Simulation summary

| crystal | symmetry | functional | density [g/cm³] | mean distance to the nearest neighbour [Å] | lattice constant a [Å] | mean distance from the Rh site to its 8 nearest neighbours [Å] | expt. |
|---|---|---|---|---|---|---|---|
| CsCl-type RhIn | No. 221 | DFT (PBEsol) | 11.13 | 2.763 | 3.190 | 2.763 | a = 3.2 Å (CsCl type (B2)) |